r2SCAN+rVV10 predicts that an O vacancy near the interface of amorphous Al2O3 on monolayer MoS2 (2.6 Å into the amorphous Al2O3 from interface 2, total charge +1, reaction: H in the O vacancy → the vacancy + H on a nearby anion) (remark: one path at one site in one model; not checked against measurements) has a forward activation energy of 2.01 eV, a reverse barrier of 0.58 eV and an energy difference between final and initial states, E_f − Ei of 1.43 eV. r2SCAN meta-GGA gives a perfect crystal of hcp Ru (pulled normal to (10-11) at 0 K with the lateral lattice held and no shear, in its smallest cell, which allows no slip, tension positive) a normal stress at 0% elongation of -0.1 GPa, a normal stress at 3% elongation of 16.1 GPa, a normal stress at 6% elongation of 28.4 GPa, a normal stress at 9% elongation of 37.0 GPa, a normal stress at 12% elongation of 42.9 GPa and a normal stress at 15% elongation of 46.3 GPa. DD-r2SCAN gives a complex of a Ni interstitial defect and In at a substitutional site in diamond cubic Si (in its lowest form at each charge) a relaxation volume ΔV_rel of the 0 charge state of 16.9 Å^3, a lowest (most negative or least positive) strain derivative of the formation energy among defect orientations, (001) biaxial tension, q = 0 of -155 meV/%, a largest (most positive or least negative) strain derivative of the formation energy among defect orientations, (001) biaxial tension, q = 0 of -86 meV/%, a minimum ∂E_form/∂ε over orientations, uniaxial tension along [110] with lateral relaxation, charge state 0 of -87 meV/% and a highest slope of formation energy vs. tensile strain among defect orientations, uniaxial stress along [110], charge 0 of 7 meV/%. DD-r2SCAN predicts that a complex of a Zr atom occupying a Si lattice site and a S atom occupying an O lattice site in alpha-quartz O2Si (P3221, no. 154) (net spin 0 μB at charge +2 and 1 μB at charge +1, in a metastable form at charge +2) (remark: it has rearranged away from the named sites; a lower electronic state was found; one vibration describes it poorly; such barriers missed their lab check, and real ones can be far lower) has a Marcus electron-capture barrier, q = +2 of 1.98 eV, a classical barrier to hole trapping by the defect in charge state +1, from configuration-coordinate curves of 0.05 eV and a Marcus barrier for hole capture in charge state +1 of 0.08 eV. r2SCAN-D4//ωB97X-D3(BJ) gives the gas-phase oxidative addition RhCl(CO) + HBr → RhHBrCl(CO) (remark: the same calculation in ωB97M-V missed its lab check on transition metals' reaction enthalpies) a reaction enthalpy ΔHr (298 K) of -152.4 kJ/mol. r2SCAN on HSE06 geometries gives a Zn atom occupying a Ti lattice site in anatase O2Ti (charge -1, spin 1/2, about C2v symmetry) (remark: this charge is never the stable one) a spin population summed over all O atoms of 1.06 electrons, a spin population summed over all Ti atoms of -0.06 electrons and a spin population summed over all Zn atoms of 0.00 electrons. r2SCAN+rVV10 predicts that polar orthorhombic (Pca21) ZrO2 with S on 6.25% of the anion sites (stress-free, Zr32O60S4 cell, uniform polarization reversal through the tetragonal structure) (remark: the tetragonal structure is distorted) has a cell volume per cation at the saddle point of 35.84 Å^3 and a computed E_gap (at the transition state) of 2.41 eV. DD-r2SCAN gives a complex of a P atom occupying a Si lattice site and a F atom occupying an O lattice site in zircon-type HfO4Si (in its lowest form at each charge) (remark: the pair may not be bound; not checked against measurements) a lowest principal value of the defect elastic dipole, q = +2, Fermi energy at the valence-band maximum (expansion positive) of -0.7 eV, an intermediate principal value of the force dipole tensor (elastic dipole, positive for dilation of the crystal) in the +2 charge state, EF at the valence band top of 0.4 eV and a highest principal component of the elastic dipole tensor, P_max (charge state +2, Fermi level at the valence band maximum, positive for expansion of the host) of 4.9 eV. PBEsol on HSE06 geometries predicts that Rh on Sn's site in rutile SnO2 (P42/mnm) (charge +1, spin 1, about D2h symmetry, nucleus: Rh with 6 O at 1.94 to 1.96 Å, part of the defect and with the most spin) has a Voronoi atomic spin population ρ of 0.975 electrons. r2SCAN meta-GGA predicts that dissolved Rh in ZrC (Fm-3m) (rich limits set by the pure elements or spontaneous vacancies, ignoring other compounds) (remark: this method missed its lab check; this route is in doubt) has an activation energy for Zr-vacancy-mediated diffusion at equilibrium under Zr-rich conditions, referenced to the most stable site of 11.20 eV and an equilibrium activation energy for diffusion by the Zr vacancy mechanism, relative to its most stable site (C-rich limit) of 9.59 eV. r2SCAN molecular dynamics gives a recoiling Ga atom in InGaAs2 (CuAu-ordered zinc blende structure, bonded to 4 As, 144-atom cell at 0 K, kicked along [-0.61 -1 0.69], 12° from pointing at a bonded neighbour, on a line that passes 0.5 Å from the As atom 2.4 Å ahead, one trajectory after a recoil of 15.7 eV) an E_pot(t = 6.45 fs) − E_pot(perfect crystal) of 1.13 eV, an E_pot(t = 8.22 fs) − E_pot(perfect crystal) of 2.03 eV, an E_pot(t = 11.99 fs) − E_pot(perfect crystal) of 4.99 eV, an E_pot(t = 19.53 fs) − E_pot(perfect crystal) of 8.06 eV, an E_pot(t = 27.42 fs) − E_pot(perfect crystal) of 3.48 eV and an E_pot(t = 38.16 fs) − E_pot(perfect crystal) of 3.33 eV. r2SCAN meta-GGA predicts that an H atom (of a hydroxyl; nearest O at 0.978 and 1.75 Å; its O has Zn at 1.99 Å (which has 4 O), In at 2.22 Å (4 O), Zn at 2.42 Å (5 O)) at interstitial H (charge -1; as a hydroxyl; nearest metals Zn at 2.5 Å, In at 2.5 Å, Zn at 2.6 Å, In at 2.7 Å and Zn at 2.7 Å) in amorphous In-Zn oxide (In:Zn = 1:3) (remark: such values missed their lab check, which had only other elements; a learned potential made the glass; it may ionize in a larger cell; metals trap two of the electrons, and in HSE06 such forms are almost never as stable as charge +1) has a ²H quadrupolar coupling constant (C_Q) of 0.247 MHz and a η (EFG) of 0.03.